First-principles data

compound  symmetry  system  method  remark  result
AlZn$_3$Ca$_2$  No. 8  Ag substituting for Zn (site 1 of 3), 16.7% Ag  r²SCAN+SOC  -  density of states N(E) averaged over approximately E$_F$ ± 0.4 eV 0.450 states/eV per atom
Ir$_3$Y$_2$Si$_5$  No. 15  In substituting for Si (site 3 of 3), 1 in 20  r2SCAN meta-GGA  -  density of states N(E) averaged over approximately E$_F$ ± 0.4 eV 0.324 states/eV per atom
TaHfSeTeS$_2$  No. 6  -  rev-vdW-DF2  -  density of states N(E) averaged over approximately E$_F$ ± 0.4 eV 0.420 states/eV per atom
Ca2Ni4AlSi3  C222  Sb substituting for Si (4-fold site), 1 in 9  OFR2  -  density of states N(E) averaged over approximately E$_F$ ± 0.4 eV 0.596 states/eV per atom
MoSi2-type Au2Al  I4/mmm  Ga substituting for Al, 1 in 16  HSE06 hybrid DFT  -  density of states N(E) averaged over approximately E$_F$ ± 0.4 eV 0.198 states/eV per atom
Ti3NbRu3Co  Amm2  -  DFT (PBEsol)  -  density of states N(E) averaged over approximately E$_F$ ± 0.4 eV 0.656 states/eV per atom; spin polarization P close to the Fermi level 15.70 %; maximum local spin moment 1.169 μ_B
In$_2$Au$_2$Ca  No. 2  -  DFT (PBEsol)  -  density of states N(E) averaged over approximately E$_F$ ± 0.4 eV 0.302 states/eV per atom
CdNa$_6$Ge$_2$  No. 12  neutral Ge vacancy, 36-atom cell  MS-B86bl  -  density of states N(E) averaged over approximately E$_F$ ± 0.4 eV 0.258 states/eV per atom
ordered Ta$_{0.5}$Nb$_{0.5}$Mo  No. 123  Zr substituting for Ta, 1 in 8  r²SCAN+SOC  -  density of states N(E) averaged over approximately E$_F$ ± 0.4 eV 0.728 states/eV per atom
ZrTa4C5  I4/mmm  W substituting for Ta (site 2 of 2), 1 in 20  DFT (PBEsol)  -  density of states N(E) averaged over approximately E$_F$ ± 0.4 eV 0.302 states/eV per atom
Al$_5$Ag$_3$  No. 1  -  HSE12s  -  density of states N(E) averaged over approximately E$_F$ ± 0.4 eV 0.244 states/eV per atom
TaV5Nb  P-1  -  DFT (PBEsol)  -  density of states N(E) averaged over approximately E$_F$ ± 0.4 eV 1.488 states/eV per atom; mixing energy relative to Ta$_6$Nb and V$_6$Nb in the R$\bar{3}$ structure 25.68 meV atom⁻¹
Cu$_3$SrO$_4$  No. 223  Ga substituting for Cu, 1 in 12  r2SCAN meta-GGA  -  density of states N(E) averaged over approximately E$_F$ ± 0.4 eV 0.379 states/eV per atom
In$_2$YBa  No. 123  neutral In vacancy, 32-atom cell  r2SCAN meta-GGA  -  density of states N(E) averaged over approximately E$_F$ ± 0.4 eV 0.624 states/eV per atom
Ca9In4N  P-1  neutral Ca interstitial, 28-atom cell  DFT (PBEsol)  -  density of states N(E) averaged over approximately E$_F$ ± 0.4 eV 0.732 states/eV per atom
Ge10Si5C  Pm  -  DFT-LDA  -  density of states N(E) averaged over approximately E$_F$ ± 0.4 eV 0.097 states/eV per atom
AlPt$_4$Sr$_2$Ge$_3$  No. 115  -  HSE06 hybrid DFT  -  density of states N(E) averaged over approximately E$_F$ ± 0.4 eV 0.435 states/eV per atom
ordered Pd$_5$Zn$_{0.75}$Cd$_{0.25}$  No. 139  -  r2SCAN meta-GGA  -  density of states N(E) averaged over approximately E$_F$ ± 0.4 eV 1.158 states/eV per atom; mixing energy relative to Pd$_5$Zn and Pd$_5$Cd in the P4/mmm structure 12.95 meV atom⁻¹
Ru$_7$Zr$_4$Si$_6$  No. 229  Ta substituting for Zr, 1 in 8  DFT (PBEsol)  -  density of states N(E) averaged over approximately E$_F$ ± 0.4 eV 0.650 states/eV per atom
KRb2Sn2Cl8  P-1  -  DFT (PBEsol)  doubtful: the average over energy may be far from the value at the Fermi level itself, and can even change the other way  density of states N(E) averaged over approximately E$_F$ ± 0.4 eV 0.217 states/eV per atom
ordered NbTe$_{0.25}$Se$_{0.75}$S  No. 6  -  HSE06+D3(BJ)  -  density of states N(E) averaged over approximately E$_F$ ± 0.4 eV 0.549 states/eV per atom
Cu3Al4  R-3m  -  vdW-DF-cx  -  density of states N(E) averaged over approximately E$_F$ ± 0.4 eV 0.317 states/eV per atom
CuPd$_2$Hf  No. 123  neutral Pd vacancy, 32-atom cell  HSE06 hybrid DFT  -  density of states N(E) averaged over approximately E$_F$ ± 0.4 eV 0.265 states/eV per atom
ordered Ge$_{1.25}$Si$_{1.75}$C  No. 1  -  r2SCAN meta-GGA  -  density of states N(E) averaged over approximately E$_F$ ± 0.4 eV 0.106 states/eV per atom
CuAuTiHf  No. 99  Co substituting for Cu, 12.5% Co  DFT (PBEsol)  -  density of states N(E) averaged over approximately E$_F$ ± 0.4 eV 0.625 states/eV per atom
6R-TaS$_2$  -  -  rVV10  doubtful: a reported test of magnetic order or of stability may not show what is said of it  density of states N(E) averaged over approximately E$_F$ ± 0.4 eV 0.542 states/eV per atom
Sn$_3$La$_5$O  No. 193  -  HSE06 hybrid DFT  -  density of states N(E) averaged over approximately E$_F$ ± 0.4 eV 0.405 states/eV per atom
AlNi$_2$P  No. 14  -  r2SCAN meta-GGA  -  density of states N(E) averaged over approximately E$_F$ ± 0.4 eV 0.297 states/eV per atom
Ga$_2$AuRh$_2$MnTi$_2$  No. 115  -  AM05  -  density of states N(E) averaged over approximately E$_F$ ± 0.4 eV 0.500 states/eV per atom
Ru$_2$B$_3$C  No. 42  -  r2SCAN meta-GGA  -  density of states N(E) averaged over approximately E$_F$ ± 0.4 eV 0.423 states/eV per atom; highest Gamma-point phonon wavenumber of the calculated cell 822.9 cm-1
Ta4Nb3VC8  P2/m  neutral O interstitial, 32-atom cell  HSE06 hybrid DFT  -  density of states N(E) averaged over approximately E$_F$ ± 0.4 eV 0.270 states/eV per atom
MnNb2Ge  Ama2  -  HSEsol  doubtful: a missing or small moment may come from starting with too little spin, or none  density of states N(E) averaged over approximately E$_F$ ± 0.4 eV 0.389 states/eV per atom; mixing energy relative to Mn$_3$Ge and Nb$_3$Ge in the Pm$\bar{3}$n structure 351.1 meV atom⁻¹